| compound | system | method | remark | result |
|---|---|---|---|---|
| a-HfO2 with an OH site density of 6.7 sites/nm² | reaction O-H* + Y(MeCp)3 → O-Y(MeCp)2* + MeCpH (Y(MeCp)3 = tris(methylcyclopentadienyl)yttrium) at a full inhibitor layer of butanethiol (bound by BuSH + OH* → C4H9S* + H2O; 3.3 per nm²), less one molecule per cell,, 1.19 nm² of surface per supercell | HSE06-D3(BJ)//r2SCAN+rVV10 | not checked against measurements; one patch of a glass that a learned potential made; the separated products may be too high | reaction energy (from the separated reactants to the separated products) -0.39 eV |
| clean TiN(100) surface | reaction C2H5S* + H2 → EtSH + H* at a full inhibitor layer of ethanethiol (bound by EtSH → C2H5S* + ½ H2; 5.0 per nm²), 1.78 nm² surface unit cell, gas-phase pressure of 10 Pa | transition-state theory on optB88-vdW//r2SCAN+rVV10 | r2SCAN+rVV10 missed its lab check on layers' densities and losses; from a constrained structure, not a true saddle; the loss may only thin the layer; with estimated vibrations | log10 of the net rate per site in s⁻¹, ignoring competing reactions (150 °C) -12.7; log10 of the net rate per site in s⁻¹, ignoring competing reactions (250 °C) -8.9; log10 of the net rate per site in s⁻¹, ignoring competing reactions (350 °C) -6.4; log10 of the net rate per site in s⁻¹, ignoring competing reactions (450 °C) -4.6 |
| a-SiO2 with an OH site density of 4.1 sites/nm² | bis(ethylcyclopentadienyl)ruthenium adsorbed on a full inhibitor layer of (dimethylamino)dimethyl(octyl)silane (bound by SiMe2(nOct)(NMe2) + H* → SiC10H23* + C2H7N; 2.8 per nm²), 1.45 nm² of surface per supercell | transition-state theory on ωB97M-V//r2SCAN+rVV10 | not checked against measurements; one patch of a glass that a learned potential made; the slab has a lower form; with estimated vibrations | Arrhenius activation energy of molecular desorption (250 °C) 1.15 eV; log10 of the rate constant of molecular desorption in s⁻¹ (150 °C) 4.5; log10 of the rate constant of molecular desorption in s⁻¹ (250 °C) 7.2; log10 of the rate constant of molecular desorption in s⁻¹ (350 °C) 8.9 |